Simulation summary

Within r²SCAN, L12 Ga3Sc in #221 is found to have an energy of formation of -0.5 eV per atom. SrTa2O9B2 in #155 was studied in r²SCAN, where its density equals 6.10 g/cm³, its energy above competing phases equals 30 meV/atom and its cohesive energy equals 7.00 eV/atom. Within GGA-PBE, the Gd-Mg-Zn compound Gd6Mg2Zn in #139 is found to have an energy of formation of -0.1 eV per atom. Within GGA-PBE, Si3H2 in #53 is found to have an energy of formation of 0.0 eV per atom. LuPaSe4 in P2/c was studied in HSE, where its calculated least direct gap equals 2.24 eV. Within r2SCAN+D4, Te4I3Cl in P-1 is found to have an energy of formation of -0.1 eV per atom. Within r2SCAN+rVV10, the Mn-Ni-Sn compound MnNiSn in #216 is found to have a states at Fermi level of 0.59 per eV per atom. Within GGA-PBE, Na2Cr2SiO6 in Cm is found to have an energy of formation of -2.1 eV per atom. LaGa2 in P6/mmm was studied in GGA-PBE, where its net moment equals 0.0 μB per atom. Zr3N3IF3 in #2 was studied in r2SCAN+rVV10, where its density equals 4.67 g/cm³, its energy above competing phases equals 168 meV/atom and its cohesive energy equals 6.10 eV/atom. The (001) surface of Re-Al compound Re2Al in #139 was studied in r²SCAN, where its surface energy equals 3.0 J/m². rubidium cobalt iron fluoride (RbCoFeF7) in #7 was studied in r2SCAN+U, where its density equals 3.90 g/cm³ and its energy above competing phases equals 19 meV/atom. the Sc-Fe-Ga compound Sc2FeGa in #225 was studied in r²SCAN, where its volume equals 18 Å³ per atom. Within r2SCAN+U, with Eu²⁺ and U = 5 eV, Eu(OH)2 in P-3m1 is found to have a band gap with the 4f electrons by r2SCAN+U of 1.09 eV. Within HSE, potassium indium telluride (KInTe) in #194 is found to have a calculated least direct gap of 1.27 eV. lutetium copper sulfide (LuCu5S4) in #12 (no spin) was studied in GGA-PBE, where its density equals 5.87 g/cm³, its cohesive energy equals 3.96 eV/atom and its states at Fermi level equals 0.24 per eV per atom. When LuCu5S4 (hexagonal Cu5RTe4 type) is measured, the density is 5.77 g/cm³ (direct density measurement).